| crystal | space group | system | functional | remark | result |
|---|---|---|---|---|---|
| Sc3Zr | P63/mmc | - | DFT-LDA | - | average DOS within approximately ±0.2 eV of the Fermi level 1.902 states/eV per atom |
| RuCuAl3 | I4mm, tetragonal | - | BLYP | - | average DOS within approximately ±0.2 eV of the Fermi level 0.250 states/eV per atom |
| Y2Ta2C3 | C2/m, monoclinic | - | r²SCAN | - | average DOS within approximately ±0.2 eV of the Fermi level 0.408 states/eV per atom |
| MoSi2 (001) | Pnma, orthorhombic | thickness t = 16.7 Å | WC | - | average DOS within approximately ±0.2 eV of the Fermi level 0.188 states/eV per atom |
| Hf3S3Se2Te | Cm, monoclinic | two-dimensional crystal, 2-layer | rev-vdW-DF2 | - | average DOS within approximately ±0.2 eV of the Fermi level 0.134 states/eV per atom |
| NbPt3Al2 (101) | P4/mmm, tetragonal | thickness t = 10.9 Å | r²SCAN | - | average DOS within approximately ±0.2 eV of the Fermi level 0.407 states/eV per atom |
| BaAg2Al | - | (11-20) slab, roughly 11 angstroms thick, using the ordered phase's crystallographic axes | r²SCAN | - | average DOS within approximately ±0.2 eV of the Fermi level 0.733 states/eV per atom |
| Sc5Co (100) | C2/m, monoclinic | thickness t = 10.1 Å | r²SCAN | - | average DOS within approximately ±0.2 eV of the Fermi level 1.289 states/eV per atom |
| BaZn (10-10) | P6_3/mmc, hexagonal | thickness t = 12.0 Å | HISS | - | average DOS within approximately ±0.2 eV of the Fermi level 0.670 states/eV per atom |
| YCuIn | P-62m | (10-10) surface, 12.9 Å film | r²SCAN | - | average DOS within approximately ±0.2 eV of the Fermi level 0.675 states/eV per atom |
| MgAu2AgAl2 | P-3m1, trigonal | - | r²SCAN | - | average DOS within approximately ±0.2 eV of the Fermi level 0.244 states/eV per atom |
| MnIr5 (010) | Cmmm, orthorhombic | thickness t = 11.4 Å | r²SCAN | - | average DOS within approximately ±0.2 eV of the Fermi level 1.025 states/eV per atom; spin polarisation in the vicinity of the Fermi level 22.09 %; maximum local spin moment 3.159 μ_B |
| Pd2CuSn4 (10-11) | R-3m, rhombohedral | thickness t = 11.0 Å | vdW-DF3-opt1 | doubtful | average DOS within approximately ±0.2 eV of the Fermi level 0.349 states/eV per atom |
| RhPtCu2 (11-20) | R3m, rhombohedral | thickness t = 6.6 Å | SOGGA | doubtful | average DOS within approximately ±0.2 eV of the Fermi level 1.321 states/eV per atom |
| Y3RhIn2Al3 (10-10) | P-62m, hexagonal | thickness t = 18.5 Å | optB88-vdW | doubtful | average DOS within approximately ±0.2 eV of the Fermi level 0.646 states/eV per atom |
| Sr3Ni3Ga4 | R3m | (11-20) surface, 5.1 Å film | r²SCAN | - | average DOS within approximately ±0.2 eV of the Fermi level 0.879 states/eV per atom |
| CaNi2Cu4 (101) | I4/mmm, tetragonal | thickness t = 7.6 Å | GGA-PBEsol | - | average DOS within approximately ±0.2 eV of the Fermi level 0.614 states/eV per atom |
| Ba8Ca | I4/mmm | (101) surface, 11.2 Å film | GGA-PBEsol | - | average DOS within approximately ±0.2 eV of the Fermi level 2.041 states/eV per atom |
| Mg4IrCu (101) | P4/mmm, tetragonal | thickness t = 9.1 Å | GGA-PBEsol | - | average DOS within approximately ±0.2 eV of the Fermi level 0.415 states/eV per atom |
| SrPt4Ga2 (001) | P4_2/mnm, tetragonal | thickness t = 6.0 Å | r²SCAN+SOC | - | average DOS within approximately ±0.2 eV of the Fermi level 0.553 states/eV per atom |
| Ca4ZnAl (110) | P4/mmm, tetragonal | thickness t = 13.0 Å | HSE | doubtful | average DOS within approximately ±0.2 eV of the Fermi level 0.603 states/eV per atom |
| Ti6Bi2P (10-10) | P-62m, hexagonal | thickness t = 12.5 Å | HSEsol+SOC | - | average DOS within approximately ±0.2 eV of the Fermi level 0.457 states/eV per atom |
| PtAg (010) | Pmmn, orthorhombic | thickness t = 11.8 Å | GGA-PBEsol | doubtful: the cells may differ in a second way, such as a distortion that only some of them made, so their differences needn't come from the stated change | average DOS within approximately ±0.2 eV of the Fermi level 0.577 states/eV per atom |
| VCr | Cmmm | (010) surface, 4.1 Å film | LDA (VWN) | - | average DOS within approximately ±0.2 eV of the Fermi level 1.624 states/eV per atom |